Task: estimate the GGA-PBE result for a 2D form of PtSe2.
Answer: electron affinity 4.37 eV

Q: What does HSE give for a 2D form of MoWS4 (+3% biaxial strain in its plane)?
A: The electron affinity is 4.35 eV.

Task: estimate the HSE result for a 2D form of Bi2Te3.
Answer: electron affinity 4.26 eV

Task: estimate the SCAN result for a sheet of SnGeS4.
Answer: electron affinity 5.55 eV

Q: What does r²SCAN give for a 2D form of TiS2?
A: The electron affinity is 5.77 eV.

Task: estimate the GGA-PBE result for a 2D form of WMoTe4 (+1.6% biaxial strain in its plane).
Answer: electron affinity 3.92 eV

Q: What does PBE0@PBE give for a 2D form of SnPtSe4?
A: The electron affinity is 4.24 eV.

Q: What does HSEsol give for a sheet of Cr2IBr5 (+2% biaxial strain in its plane) (remark: doubtful)?
A: The electron affinity is 4.59 eV.